First-principles data

| Formula | Space group | Functional | Average volume per atom [Å3/atom] |
|---|---|---|---|
| Hf4NiZn | Cmmm | HISS | 19 |